Computed values

* Mg₄CdS₅ (space group R3m): DFT-HSE06 lattice thermal conductivity in its best direction at 300 K by the Boltzmann equation in HSE06 19.30 W/(m K), rise in the lattice thermal conductivity in HSE06 at 300 K with one isotope of each element 4.8 %
* NiMnSb2O6 (space group C2/c), temperature: 300: DFT-HSE06 (remark: without scattering by spins) lattice thermal conductivity in its best direction at 300 K by the Boltzmann equation in HSE06 5.48 W/(m K), mean lattice thermal conductivity with one isotope of each element at 300 K by the Boltzmann equation in HSE06 4.16 W/(m K), lattice thermal conductivity along a at 300 K by the Boltzmann equation in HSE06 3.82 W/(m K), lattice thermal conductivity along b at 300 K by the Boltzmann equation in HSE06 3.35 W/(m K), lattice thermal conductivity along c at 300 K by the Boltzmann equation in HSE06 5.48 W/(m K)